With rev-vdW-DF2, we obtain for the reaction HCl* → Cl* + H* on Si-terminated CoSi2(111) precovered with 10.8 O per nm² (1.12 nm² cell) (remark: this method missed its lab check on clean surfaces' barriers; the layer has a lower arrangement that the search missed; the surface itself rearranges; the layer rearranges into a lower form than its reference; may include a further rebuilding of the surface; only an estimate, as no saddle converged; a reactant or product has no intact minimum) an Ea,app (from the gas-phase reactant) of -0.28 eV and a transition-state energy relative to that on the clean surface, both referenced to the gas phase of -0.27 eV.